compound & space group & system & method & remark & isotropic ¹⁷⁷Hf hyperfine coupling a [MHz] & axial ¹⁷⁷Hf hyperfine coupling b (A∥ = a + 2b) [MHz] \\
\hline
monoclinic hafnium(IV) oxide & - & nearest-neighbor $\mathrm{N_{i}}$–$\mathrm{H_{i}}$ pair, charge +1, spin 1/2, about C1 symmetry, nucleus: Hf with 7 O at 2.07 to 2.29 Å and 1 N at 2.69 Å, 2.69 Å from the atom with the most spin & PBEsol on HSE06 geometries & this charge is never the stable one; the isotropic part lacks core polarization & -5.11 & 0.31 \\
hafnium zirconate & No. 7 & $\mathrm{N_{i}}$ defect, polar orthorhombic phase, Hf and Zr in alternate (001) planes, charge 0, spin 1/2, about C1 symmetry, nucleus: Hf with 6 O at 2.06 to 2.24 Å and 1 N at 2.11 Å, 2.11 Å from the atom with the most spin & r2SCAN on HSE06 geometries & the isotropic part lacks core polarization & 0.43 & 2.03 \\